Computed values

| crystal | space group | system | theory | result |
|---|---|---|---|---|
| MgPb2SnSe4 | C2/m | at 3 GPa | DFT-HSE06 | computed smallest direct gap 0.804 eV |
| trigonal IrLiTe₂ | P-3m1, trigonal | +6.75% shear, axes [11-20] and [1-100] | DFT-HSE06 | computed smallest direct gap 0.909 eV; energy relative to the unstrained cell 17.34 meV/atom; shear stress 3.780 GPa |
| monoclinic ZrSSe | P2₁/m, monoclinic | ε_biax = +1.5% in the (100) plane | DD-r2SCANH | computed smallest direct gap 1.861 eV |
| trigonal TiSi₂C₃ | P3m1, trigonal | at a pressure of 10 GPa | evGW0@r2SCAN | computed smallest direct gap 1.979 eV |